When Si(CH3)2(OH)(ads) → Si(CH3)2(ads) + OH(ads) on Ru(0001) is calculated with optB88-vdW//rev-vdW-DF2 (remark: not checked against measurements), the reaction energy (each species adsorbed separately) is 0.39 eV.
We ran RPBE//rev-vdW-DF2 on CH2OH(ads) → CHOH(ads) + H(ads) on the Mo(110) surface (remark: not checked against measurements) and found that its reaction energy (each species adsorbed separately) is -0.16 eV.